With harmonic transition-state theory on r2SCAN+rVV10//rev-vdW-DF2, we obtain for the reaction CH3CH2I* → C2H5* + I* on Ir(111) precovered with 4.8 I per nm² (1.03 nm² cell) (remark: the same calculation in rev-vdW-DF2 missed its lab check on clean surfaces' barriers; further bonds break past the saddle) a log10 k_f(200 °C) in s⁻¹ of 10.2, a log10 k_f(300 °C) in s⁻¹ of 10.6, a log10 k_f(400 °C) in s⁻¹ of 10.9 and a log10 k_b (s⁻¹ per site, unit coverages) at 300 °C of 4.5.